Computed values

Crystal, Symmetry, Method, Remark, Result
Be2ReO(OH)N2, Pmn21, r²SCAN+rVV10, -, volume 7.8 Å^3/atom
monoclinic NaBa2Ca2B3N6 (1 1 0) surface, C2/m, r2SCAN, may be polar, γ_surf 1.10 J/m^2
orthorhombic LiBiS2, Cmme, r²SCAN+rVV10, -, theoretical density 5.46 g/cm3; energy above the convex hull of competing phases -6 meV per atom; cohesive energy (E_coh) 3.43 eV per atom
tetragonal Mg3Zn3Te4Se2, P-4m2, HSE06, -, calculated minimum direct energy gap 2.30 eV; calculated Eg (with SOC) 2.01 eV; theoretical density 4.50 g/cm3; energy above the convex hull of competing phases 13 meV per atom
orthorhombic ordered Ge0.875Si0.125O2, Pmmm, HSE06, -, calculated Eg (with SOC) 4.07 eV
Zn5Se4F2, I41/amd, r²SCAN+rVV10, -, volume 19.9 Å^3/atom
monoclinic ordered CaHf0.5Ti0.5O3, Pc, r2SCAN, -, theoretical density 5.57 g/cm3; energy above the convex hull of competing phases 13 meV per atom; cohesive energy (E_coh) 6.76 eV per atom
monoclinic Ca3SiO4(O2), C2/c, r²SCAN+rVV10, -, ΔHf -3.00 eV per atom
hexagonal Na2CuSb, P6_3/mmc, rev-vdW-DF2, -, net magnetic moment μ 0.00 Bohr magnetons per atom
rhombohedral Ca7Pb2Ge7F48, R3, r2SCAN, -, volume 14.6 Å^3/atom
tetragonal KIr2PtGa4, P4/mmm, r2SCAN, -, net magnetic moment μ 0.00 Bohr magnetons per atom
tetragonal CdGeN2, I-42d, "HSE06 with spin-orbit coupling where it matters, at 300 K", -, hole density-of-states effective mass (HSE06) 1.55 mₑ